Computed values

With optB88-vdW, we obtain for ordered W₀.₇₅Mo₀.₂₅S₁.₅Se₀.₅ [P3m1] (ε_[112̄0] = -1.5%, uniaxial) an electron effective mass m* of 0.71 m_e.

With PBE+D3(BJ), we obtain for Ge5SiN8 [R-3m] an electron effective mass m* of 0.43 m_e.